Calculated properties

[r2SCAN+rVV10] SiO₂(101) (α-cristobalite, 4.9 single silanols/nm²), band of the O-H stretch of hydrogen-bonded OH bonded to Si (one mode per cell) at the reacting site after the step O-H* + Hf(MeCp)2Me(OMe) → O-Hf(MeCp)Me(OMe)* + MeCpH, cell covering 1.6 square nanometres (remark: such values missed their lab check in r2SCAN+rVV10; the product may have lower forms; rough for a hydrogen-bonded group): anharmonic wavenumber estimated from a Morse potential = 2969 cm^-1